DFT results

SrZnSnF<sub>6</sub> in P312 / r²SCAN / refractive indices for light polarised (across c) 1.642 / refractive indices for light polarised (along c) 1.629
ZnGeAsP in I2<sub>1</sub>2<sub>1</sub>2<sub>1</sub> / r²SCAN / refractive indices for light polarised (along a) 3.421 / refractive indices for light polarised (along b) 3.415 / refractive indices for light polarised (along c) 3.468
CaAg2SiTe4 in I-42m / r2SCAN and r2SCAN+rVV10 / refractive indices for light polarised (across c) 2.731 / refractive indices for light polarised (along c) 2.736
ZnIn<sub>2</sub>Se<sub>4</sub> (zinc indium selenide) in P-42m / r²SCAN / refractive indices for light polarised (across c) 2.628 / refractive indices for light polarised (along c) 2.623
Cs3B6H12S4Br in P63mc / r²SCAN / refractive indices for light polarised (across c) 1.713 / refractive indices for light polarised (along c) 1.716
As<sub>2</sub>SO<sub>6</sub> in P2<sub>1</sub>2<sub>1</sub>2 / r²SCAN / refractive indices for light polarised (along a) 1.826 / refractive indices for light polarised (along b) 1.893 / refractive indices for light polarised (along c) 1.706
BaTaVO6 in P3 / r²SCAN / refractive indices for light polarised (across c) 2.166 / refractive indices for light polarised (along c) 1.807
Zn<sub>5</sub>TeSe<sub>4</sub> in I-4m2 / r²SCAN / refractive indices for light polarised (across c) 2.600 / refractive indices for light polarised (along c) 2.593
NaGaCl<sub>4</sub> (sodium tetrachlorogallate) in P2<sub>1</sub>2<sub>1</sub>2<sub>1</sub> / r²SCAN / refractive indices for light polarised (along a) 1.646 / refractive indices for light polarised (along b) 1.640 / refractive indices for light polarised (along c) 1.635
C<sub>12</sub>H<sub>18</sub>BaN<sub>8</sub>O<sub>10</sub> in C2 / r²SCAN / refractive indices for light polarised (at θ = 44° from z and φ = 180° from x) 1.560 / refractive indices for light polarised (along b) 1.621 / refractive indices for light polarised (at θ = 46° from z and φ = 0° from x) 1.686
NaBaP in P-62m / r²SCAN / refractive indices for light polarised (across c) 2.696 / refractive indices for light polarised (along c) 2.720
W3Se2S4 in P-6m2 / r2SCAN and r2SCAN+rVV10 / refractive indices for light polarised (across c) 3.653 / refractive indices for light polarised (along c) 2.249
CuAlSiSe4 in I-4 / r²SCAN / refractive indices for light polarised (across c) 2.553 / refractive indices for light polarised (along c) 2.597
wurtz-stannite AgCd<sub>2</sub>GaS<sub>4</sub> / r²SCAN / refractive indices for light polarised (along a) 2.390 / refractive indices for light polarised (along b) 2.376 / refractive indices for light polarised (along c) 2.408
CdZnTe<sub>2</sub> in Cm / r2SCAN and r2SCAN+rVV10 / refractive indices for light polarised (along b) 2.770 / refractive indices for light polarised (at θ = 81° from z and φ = 0° from x) 2.772 / refractive indices for light polarised (along c) 2.788
CuBSeS in I2<sub>1</sub>2<sub>1</sub>2<sub>1</sub> / r²SCAN / refractive indices for light polarised (along a) 2.860 / refractive indices for light polarised (along b) 2.928 / refractive indices for light polarised (along c) 2.881
Sr<sub>2</sub>LaTaN<sub>4</sub> in Pmn2<sub>1</sub> / r²SCAN / refractive indices for light polarised (along a) 2.361 / refractive indices for light polarised (along b) 2.228 / refractive indices for light polarised (along c) 2.331
Ba<sub>2</sub>Nb<sub>2</sub>O<sub>7</sub> in Cmc2<sub>1</sub> / r²SCAN / refractive indices for light polarised (along a) 2.166 / refractive indices for light polarised (along b) 2.024 / refractive indices for light polarised (along c) 2.110
Ca3Ga3SbSi2O14 in P321 / r²SCAN / refractive indices for light polarised (across c) 1.762 / refractive indices for light polarised (along c) 1.790
LiMgAlF<sub>6</sub> in P321 / r²SCAN / refractive indices for light polarised (across c) 1.404 / refractive indices for light polarised (along c) 1.397
Na<sub>2</sub>PtSe<sub>2</sub> in Cmc2<sub>1</sub> / r²SCAN / refractive indices for light polarised (along a) 3.073 / refractive indices for light polarised (along b) 2.169 / refractive indices for light polarised (along c) 2.368
SrCa(CO<sub>3</sub>)<sub>2</sub> in Pmc2<sub>1</sub> / r²SCAN / refractive indices for light polarised (along a) 1.689 / refractive indices for light polarised (along b) 1.674 / refractive indices for light polarised (along c) 1.554
Y<sub>4</sub>MgS<sub>7</sub> in Cm / r²SCAN / refractive indices for light polarised (at θ = 35° from z and φ = 0° from x) 2.448 / refractive indices for light polarised (at θ = 55° from z and φ = 180° from x) 2.490 / refractive indices for light polarised (along b) 2.545
MgSiAsP in I2<sub>1</sub>2<sub>1</sub>2<sub>1</sub> / r²SCAN / refractive indices for light polarised (along a) 2.839 / refractive indices for light polarised (along b) 2.841 / refractive indices for light polarised (along c) 2.908